Computed values

According to HSE06 hybrid DFT, a defect pair of a zirconium dopant on a hafnium site and a native oxygen interstitial in o-HfO2 (Pca21) (charge -1, spin 1/2, about C1 symmetry, nucleus: O with 3 Hf at 2.05 to 2.15 Å, 2.48 Å from the atom with the most spin) (remark: this charge is never the stable one; the electron may be partly the host's own) has a net p spin on the atom (in its PAW sphere) of 0.025 electrons.